Simulation summary

harmonic transition-state theory on optB88-vdW//rev-vdW-DF2 run on reaction Ir(MeCp)(chd)* → Ir(cyclo[CH2CHCHCHCHCH])(MeCp)* + H* on Ir(211) precovered with 5.5 H per nm², 1.82 nm² cell, chd: 1,3-cyclohexadiene (remark: the same calculation in rev-vdW-DF2 missed its lab check on clean surfaces' barriers; an adsorbate's ring lies on the surface, and has nearly left its metal; may be too fast, as any rise to the separated fragments isn't counted) finished: base-10 logarithm of the forward reaction rate constant in s⁻¹ at 200 °C = 7.5, base-10 logarithm of the forward reaction rate constant in s⁻¹ at 300 °C = 8.5, base-10 logarithm of the forward reaction rate constant in s⁻¹ at 400 °C = 9.1